Simulation summary

ordered TlTe0.5Se0.25S0.25 [Pmc2_1, orthorhombic] by r2SCAN+rVV10 => formation energy -0.3 eV/atom
KBaHfNbO6 [F-43m] by r2SCAN meta-GGA => formation energy -3.2 eV/atom
OsIr3Al4 [P4/mmm] by r2SCAN meta-GGA => formation energy -0.9 eV/atom
Ca2Ni3O8 [C2/m, monoclinic] by r2SCAN+U+rVV10 => formation energy -1.6 eV/atom
Bi2InSn [P-4m2, tetragonal] by optB88-vdW => formation energy 0.0 eV/atom
AgO4Tc [I4_1/amd, tetragonal] by r2SCAN+rVV10 => formation energy -1.2 eV/atom
Hf2O6Te [P2_1/c, monoclinic] by r2SCAN+D4 => formation energy -2.9 eV/atom
CaTi3N4 [P63/mmc] by r2SCAN meta-GGA => formation energy -1.8 eV/atom